Calculated properties

BaSrHf2O6 in P4/mmm, tetragonal | r²SCAN (remark: doubtful) | directional harmonic mean hole mass ⟨1/m_h*⟩⁻¹ 1.256 mₑ
W3MoSi8 in Cmmm, orthorhombic, (100) plane strained biaxially by -0.5% | r²SCAN | a 4.547 Å | length of lattice vector b 7.769 Å | unit cell dimension c 9.040 Å | crystallographic density D_x 9.069 g/cm3 | mean nearest-neighbor separation 2.577 Å | smallest first-neighbour distance of tungsten 2.595 Å